HSE06 on r2SCAN geometries gives an In atom (neighbours O at 2.12, 2.19, 2.19, 2.21 and 2.28 Å; H at 1.79 Å; nearest metal Ga at 2.96 Å; 1.79 Å from the defect) at interstitial H (charge -1; as H on metal; nearest metals In at 1.8 Å, In at 1.8 Å, Ga at 2.7 Å, Ga at 3.1 Å and In at 3.2 Å) in a-InGaZnO4 (remark: such values missed their lab check, which had only other elements; a learned potential made the glass; usually not the lowest form at this charge) a ¹¹⁵In quadrupolar coupling constant C_Q of -206 MHz and a quadrupolar asymmetry parameter ηQ of 0.66.